Calculated properties

At the r2SCAN+rVV10 shifted to the HSE06 gap level, RbScGeSe$_3$ (No. 11) shows a refractive index at 589 nm (at 31° from a) of 2.63, a refractive index at 589 nm (at 53° from c) of 2.94 and a refractive index at 589 nm (along b) of 4.40.
According to r²SCAN, BiAlRhO6 (P-31c) has an elastic constant (C11) of 307 GPa, an elastic constant (C12) of 107 GPa, an elastic constant (C13) of 97.3 GPa, an elastic constant (C33) of 183 GPa, an elastic constant (C44) of 112 GPa and an elastic constant (C15) of 10.0 GPa.
According to r2SCAN+rVV10, Rb$_2$AgPS$_4$ (No. 2) has a hole mass (at 6° from [1−10]) of 1.5 m_e, a hole mass (at 11° from [110]) of 2.8 m_e and a hole mass (at 7° from the normal to the ab plane) of 8.0 m_e.
At the r²SCAN level, Hf$_9$In$_2$Ga (No. 123) shows a states at Fermi level with spin-orbit coupling of 0.73 per eV per atom.